Computed values

When a sheet of WMoS4 (+6% uniaxial strain in its plane, at right angles to a shortest lattice vector) is calculated with DFT (PBE), the E_vac − E_CBM is 4.37 eV.

When a two-dimensional crystal of Sc2Se2Te (+2.4% equibiaxial in-plane strain) is calculated with HSEsol, the E_vac − E_CBM is 4.42 eV.

We ran hybrid DFT (HSE06) on a two-dimensional crystal of indium(II) selenide and found that its E_vac − E_CBM is 3.91 eV.

When a two-dimensional crystal of ordered W0.5Mo0.5O3 (+1.2% uniaxial strain along the shortest lattice vector) is calculated with DFT (r2SCAN) (remark: doubtful), the E_vac − E_CBM is 7.06 eV.

We ran LAK on a two-dimensional crystal of ordered InSe0.5S0.5 (-2% equibiaxial in-plane strain) (remark: doubtful) and found that its E_vac − E_CBM is 4.13 eV.

We ran DFT (PBEsol) on a sheet of Ga4Te2SeS (+1% uniaxial strain along a shortest lattice vector) (remark: doubtful) and found that its E_vac − E_CBM is 4.15 eV.

When a two-dimensional crystal of GeSSe (in-plane uniaxial ε = +2.4%, ⊥ shortest lattice translation, other dimensions kept constant) is calculated with DFT (PBE) (remark: doubtful), the E_vac − E_CBM is 5.67 eV.

We ran hybrid DFT (HSE06) on a two-dimensional crystal of YTeI (remark: doubtful) and found that its E_vac − E_CBM is 3.96 eV.

We ran HSE06@PBE on a two-dimensional crystal of SnBiSbTe4 and found that its E_vac − E_CBM is 4.21 eV.

We ran DFT (r2SCAN) on a two-dimensional crystal of ordered Hf0.5Zr0.5SSe (+1.5% equibiaxial in-plane strain) and found that its E_vac − E_CBM is 5.14 eV.

When a two-dimensional crystal of HfZrTiSe6 (+2.4% equibiaxial in-plane strain) is calculated with DFT (PBE), the E_vac − E_CBM is 5.31 eV.

We ran DFT (PBE) on a two-dimensional crystal of ordered W0.5Mo0.5SSe (+0.75% equibiaxial in-plane strain) and found that its E_vac − E_CBM is 4.09 eV.

We ran DFT (PBEsol) on a two-dimensional crystal of zinc selenogallate and found that its E_vac − E_CBM is 4.31 eV.

When a sheet of BiAs5Se2Te7 is calculated with BLYP, the E_vac − E_CBM is 4.16 eV.

When a two-dimensional crystal of ZrSSe (+1% equibiaxial in-plane strain) is calculated with optB88-vdW (remark: doubtful), the E_vac − E_CBM is 5.28 eV.

We ran WC on a two-dimensional crystal of ordered GeS0.5Se0.5 (+1% equibiaxial in-plane strain) and found that its E_vac − E_CBM is 3.49 eV.

We ran DFT (PBE) on a two-dimensional crystal of bismuth telluride chloride (-1.6% uniaxial strain along the shortest lattice vector) (remark: doubtful) and found that its E_vac − E_CBM is 3.87 eV.

When a two-dimensional crystal of BiSbSe3 is calculated with PBE+D3(BJ), the E_vac − E_CBM is 4.96 eV.

When a two-dimensional crystal of Bi2InSbS6 is calculated with HSE06@PBE (remark: doubtful), the E_vac − E_CBM is 4.60 eV.

When a two-dimensional crystal of PbSnO2 is calculated with HSE06@PBE, the E_vac − E_CBM is 1.98 eV.

We ran DFT (PBE) on a two-dimensional crystal of SnSSe (remark: doubtful) and found that its E_vac − E_CBM is 5.19 eV.

When a two-dimensional crystal of ordered In0.75Ga0.25Se0.75S0.25 (+0.75% equibiaxial in-plane strain) is calculated with DFT (r2SCAN) (remark: doubtful), the E_vac − E_CBM is 4.46 eV.

When a two-dimensional crystal of molybdenum(IV) telluride (+3% equibiaxial in-plane strain) is calculated with DFT (PBE), the E_vac − E_CBM is 4.15 eV.

We ran RPBE+SOC on a sheet of WMo2S6 (+2.4% biaxial strain in its plane) and found that its E_vac − E_CBM is 4.57 eV.